Simulation summary

crystal; symmetry; functional; result
Sr2Mn(BO3)2; R-3m; DFT-HSE06; calculated E_g (direct) 4.32 eV
Ba₂InSn; P2₁/m, No. 11; DFT-r2SCAN; "mean Bader charge on barium atoms 1.19 e; mean Bader charge on indium atoms -0.94 e; mean Bader charge on tin atoms -1.45 e"